transition-state theory on optB88-vdW//r2SCAN+rVV10 gives the reaction O-[C3H9Si]* + InCp → O-In* + [C3H9Si]C5H5 (InCp = (cyclopentadienyl)indium) at a full inhibitor layer of (dimethylamino)trimethylsilane (bound by SiMe3(NMe2) + H* → SiC3H9* + C2H7N; 2.5 per nm²) on a-HfO2 with an OH site density of 6.7 sites/nm² (surface cell area 1.19 nm², p = 10 Pa) (remark: not checked against measurements; a higher saddle may lie on the way; from a constrained structure, not a true saddle; one patch of a glass that a learned potential made; with estimated vibrations) a log10(net TOF / s⁻¹) at 150 °C, without competing reactions of -23.3, a log10(net TOF / s⁻¹) at 250 °C, without competing reactions of -18.8 and a log10(net TOF / s⁻¹) at 350 °C, without competing reactions of -15.7.
transition-state theory on optB88-vdW//r2SCAN+rVV10 gives methoxo(methyl)bis(methylcyclopentadienyl)hafnium adsorbed on α-cristobalite SiO2(101) slab terminated by single silanols at a coverage of 4.9 nm⁻² (in-plane cell area 1.63 nm²) (remark: not checked against measurements) an Arrhenius activation energy of molecular desorption at 250 °C of 1.21 eV, a 150 °C rate constant for desorption as the intact molecule, as log10(k/s⁻¹) of 5.1, a 250 °C rate constant for desorption as the intact molecule, as log10(k/s⁻¹) of 7.9, a 350 °C rate constant for desorption as the intact molecule, as log10(k/s⁻¹) of 9.8 and a 450 °C rate constant for desorption as the intact molecule, as log10(k/s⁻¹) of 11.1.
rev-vdW-DF2//r2SCAN+rVV10 predicts that the reaction [C6H6N]* + SiH2(NEt2)2 → NEt2* + [C6H6N]SiH2(NEt2) (SiH2(NEt2)2 = bis(diethylamino)silane) at a full inhibitor layer of aniline (bound by aniline → C6H6N* + ½ H2; 5.4 per nm²) on Cu (111), bare (in-plane cell area 1.48 nm²) (remark: not checked against measurements; a surface atom is drawn up, over an unknown barrier) has a reaction energy from the separated reactants to the adsorbed products of 1.69 eV.
transition-state theory on HSE06-D3(BJ)//r2SCAN+rVV10 predicts that the reaction O-H* + InCp → O-In* + CpH (InCp = (cyclopentadienyl)indium) at a full inhibitor layer of aniline (bound by aniline + OH* → C6H6N* + H2O; 4.5 per nm²) on amorphous Al2O3 with 7.2 OH per nm² (1.11 nm² cell, gas at 10 Pa) (remark: not checked against measurements; one patch of a glass that a learned potential made; the slab has a lower form; with estimated vibrations) has a log10(net TOF / s⁻¹) at 150 °C, without competing reactions of -19.1, a log10(net TOF / s⁻¹) at 250 °C, without competing reactions of -15.4 and a log10(net TOF / s⁻¹) at 350 °C, without competing reactions of -12.9.
r2SCAN+rVV10 predicts that the reaction O-H* + Ru(EtCp)(dmpd) → O-Ru(EtCp)* + Hdmpd (Ru(EtCp)(dmpd) = (2,4-dimethylpentadienyl)(ethylcyclopentadienyl)ruthenium) on native oxide of tungsten, modeled as amorphous WO3 with 4.1 OH per nm² (in-plane cell area 1.46 nm²) (remark: this method missed its lab check on barriers; a lower path may exist; one patch of a glass that a learned potential made; the saddle may be that of another motion) has an ETS − EIS, with the adsorbed state as initial state (IS) of 0.22 eV, an ETS relative to the separated reactants of -0.89 eV and a largest on-path barrier, referenced to a local minimum along the path of 0.35 eV.
transition-state theory on r2SCAN+rVV10 predicts that H2O adsorbed on a full inhibitor layer of 3-hexyne (bound by hexyne → C6H9* + ½ H2; 3.0 per nm²) on Pt (111), bare (surface cell area 1.67 nm², p = 10 Pa) (remark: this method missed its lab check on layers' densities and losses) has a log10(equilibrium coverage) of the molecularly adsorbed species at 250 °C, as a fraction of sites and with reactions neglected of -7.2.
transition-state theory on rev-vdW-DF2//r2SCAN+rVV10 gives the reaction [C5H14NSi]* + HfCl4 → Cl* + [C5H14NSi]HfCl3* at a full inhibitor layer of (dimethylamino)trimethylsilane (bound by SiMe3(NMe2) → SiC5H14N* + ½ H2; 1.9 per nm²) on Ir (111), bare (surface cell area 1.59 nm², p = 10 Pa) (remark: not checked against measurements; a higher saddle may lie on the way; an unconfirmed saddle; with estimated vibrations) an activation energy for reaction out of the adsorbed state from the Arrhenius equation at 250 °C of 0.45 eV.
r2SCAN+rVV10 gives the reaction N-H* + HfCl4 → N-HfCl3* + HCl on (NH2 + H)/Si(100)-(2×1) (1 NH2 and 1 H per dimer, all NH2 on the same side of the row) (in-plane cell area 1.18 nm²) (remark: not checked against measurements; the adsorbed by-product has given its proton to another atom) a reaction energy from the separated reactants to the adsorbed products of -0.65 eV and an energy of desorption of the volatile product of 1.13 eV.
transition-state theory on optB88-vdW//r2SCAN+rVV10 predicts that the reaction [C4H9S]* + AlH3(NMe3) → H* + [C4H9S]AlH2(NMe3) (AlH3(NMe3) = trihydrido(trimethylamine)aluminium) at a full inhibitor layer of butanethiol (bound by BuSH → C4H9S* + ½ H2; 5.6 per nm²) on clean TiN(100) (surface cell area 1.78 nm², p = 10 Pa) (remark: not checked against measurements; a higher saddle may lie on the way; from a constrained structure, not a true saddle; the reference layer relaxed to a lower form; the top is only an upper limit; the top may be a constrained point on the way into the layer; with estimated vibrations) has an activation energy for reaction out of the adsorbed state from the Arrhenius equation at 250 °C of 2.04 eV, a log10 of the forward rate constant from the adsorbed state (s⁻¹) at 250 °C of -7.2 and a log10 of the reaction probability per impingement at T = 250 °C of -20.9.
transition-state theory on r2SCAN+rVV10 gives the reaction C3H7Si* → C3H7* + Si* at a full inhibitor layer of trichloro(propyl)silane (bound by Si(nPr)Cl3 → SiC3H7* + 3 Cl*; 1.3 per nm²) on W (110), bare (in-plane cell area 1.48 nm²) (remark: this method missed its lab check on layers' densities and losses; the product can fall back, so it assumes a further step that takes 1 s; the products may lie far above their lowest places; with estimated vibrations) a log10(net TOF / s⁻¹) at 150 °C, without competing reactions of -14.6, a log10(net TOF / s⁻¹) at 250 °C, without competing reactions of -11.8, a log10(net TOF / s⁻¹) at 350 °C, without competing reactions of -10.0 and a log10(net TOF / s⁻¹) at 450 °C, without competing reactions of -8.6.
rev-vdW-DF2//r2SCAN+rVV10 gives the reaction HfCp2Me2 → C12H15Hf* + H* (by C-H scission; HfCp2Me2 = bis(cyclopentadienyl)dimethylhafnium) at a full inhibitor layer of trimethoxy(propyl)silane (bound by Si(nPr)(OMe)3 → SiC6H15O3* + ½ H2; 1.9 per nm²) on Ru (0001), bare (in-plane cell area 1.57 nm²) (remark: not checked against measurements; the inhibitors move aside, over an unknown barrier) a reaction energy from the separated reactants to the adsorbed products of 0.11 eV.
ωB97M-V//r2SCAN+rVV10 gives the reaction Ru(tmm)(CO)3 → Ru(tmm)(CO)2* + CO (Ru(tmm)(CO)3 = tricarbonyl(trimethylenemethane)ruthenium) at a full inhibitor layer of (dimethylamino)trimethylsilane (bound by SiMe3(NMe2) + H* → SiC3H9* + C2H7N; 2.8 per nm²), less one molecule per cell, on hydroxylated wurtzite ZnO(0001), with 5.6 bridging OH per nm² (1.44 nm² cell) (remark: not checked against measurements; from a constrained structure, not a true saddle; the polar slab has an unscreened field) an ETS relative to the separated reactants of 0.90 eV and an ETS − EIS, with the adsorbed state as initial state (IS) of 1.80 eV.
rev-vdW-DF2//r2SCAN+rVV10 predicts that the reaction RuCp2 → C10H9Ru* + H* (by C-H scission, and then H2O leaves to the gas, taking the surface's OH with it; RuCp2 = bis(cyclopentadienyl)ruthenium) on amorphous MoO3 slab with a surface OH density of 4.1 per nm², modeling the native oxide on molybdenum (in-plane cell area 1.46 nm²) (remark: r2SCAN+rVV10 missed its lab check on barriers; a lower path may exist; a spin crossing wasn't calculated; a structure isn't fully relaxed; an electron probably moves on adsorption; from a constrained structure, not a true saddle; its electronic state is in doubt; one patch of a glass that a learned potential made; the adsorbed molecule is an ion; the path was followed in a higher electronic state) has an ETS − EIS, with the adsorbed state as initial state (IS) of 1.40 eV.
rev-vdW-DF2//r2SCAN+rVV10 gives the reaction MoO2Br2 → MoO2Br* + Br* at a full inhibitor layer of acetylacetone (enol) (bound by Hacac → C5H7O2* + ½ H2; 3.3 per nm²) on Mo (110), bare (in-plane cell area 1.54 nm²) (remark: not checked against measurements; from a constrained structure, not a true saddle; the inhibitors move aside, over an unknown barrier; the top may be a constrained point on the way into the layer) an ETS relative to the separated reactants of 1.54 eV.
HSE06-D3(BJ)//r2SCAN+rVV10 predicts that the reaction O-H* + Ru(C6H6)(chd) → O-Ru(C6H6)(chd·H)* (Ru(C6H6)(chd) = (benzene)(1,3-cyclohexadiene)ruthenium) on β-Si3N4(0001) surface terminated with 6.0 OH nm⁻² and 6.0 NH nm⁻² (in-plane cell area 1.50 nm²) (remark: r2SCAN+rVV10 missed its lab check on barriers; a lower path may exist; the saddle may be that of another motion; the slab has a lower form) has an ETS − EIS, with the adsorbed state as initial state (IS) of 0.82 eV and an ETS relative to the separated reactants of 0.03 eV.
transition-state theory on r2SCAN+rVV10 predicts that the reaction HfCl4 → HfCl3* + Cl* on clean tetragonal W2N(001) with a β-Mo2N-type structure (surface cell area 1.46 nm², p = 10 Pa) (remark: this method missed its lab check on sticking probabilities; the slab has a lower form) has an activation energy for reaction out of the adsorbed state from the Arrhenius equation at 250 °C of 0.83 eV, a log10 of the pre-exponential factor for the reaction from the adsorbed state in s⁻¹ at 250 °C of 13.2, a log10 of the forward rate constant from the adsorbed state (s⁻¹) at 250 °C of 5.2 and a log10 of the gross forward rate per site in s⁻¹ at 250 °C, not corrected for the reverse reaction of 4.1.